Simulation summary

1. CCd₃N₂Ni₉ (#164): DFT-r2SCAN volume 11.1 Å³ per atom
2. LaCoPdSb2 (P4/nmm): SevenNet-0 (machine-learned potential) lowest optical phonon at the zone centre (negative if imaginary) 29.78 cm⁻¹
3. CdCu₂O₄Sn (#5): rev-vdW-DF2 largest spin moment on one atom 0.418 μB
4. Al₃Zr₂ (#43), -1% biaxial strain in the (001) plane: MS-B86bl volume 18.5 Å³ per atom
5. As₄CaMg₅ (#164), +1% biaxial strain in the (0001) plane: HSEsol computed smallest direct gap 1.747 eV
6. AsNiYb (#189), at 6 GPa: r2SCAN-L volume 16.2 Å³ per atom
7. Al4As3Sb (I-42m): r2SCAN+rVV10 (remark: doubtful: it includes the strain energy of another functional's geometry) energy relative to the P-4m2 order -1.341 meV/atom
8. B₂Co₂La (#139): DFT-r2SCAN density of states within about 0.2 eV of the Fermi level 0.413 states/eV per atom